r²SCAN gives AlIn4P2Sb3 (100) [C2] (thickness t = 19.5 Å) an E_vac − E_CBM of 3.39 eV.
r²SCAN gives a phosphorus atom occupying a tellurium lattice site (PTe) in indium(II) telluride-I (substitution level 1/16) a lattice constant a of 8.472 Å, a length of lattice vector c of 7.189 Å, a mean dopant-site bond length (CN = 2) of 2.586 Å and an atomic volume change ΔΩ/Ω_0 of -2.926 %.